{"formula": "OH-terminated monoclinic HfO2(-111) (2.3 terminal and 2.3 bridging OH nm⁻²)", "case": "reaction OH* + BuSH → SBu* + H2O (BuSH = butanethiol), 1.31 nm² periodic slab, gas held at 10 Pa", "xc": "transition-state theory on ωB97M-V//r2SCAN+rVV10", "remark": "r2SCAN+rVV10 missed its lab check on sticking probabilities; a lower path may exist; with estimated vibrations", "log10 of the net rate per site in s⁻¹, ignoring competing reactions (150 °C)": 2.2, "log10 of the net rate per site in s⁻¹, ignoring competing reactions (250 °C)": 2.6, "log10 of the net rate per site in s⁻¹, ignoring competing reactions (350 °C)": 2.5, "log10 of the net rate per site in s⁻¹, ignoring competing reactions (450 °C)": 2.4}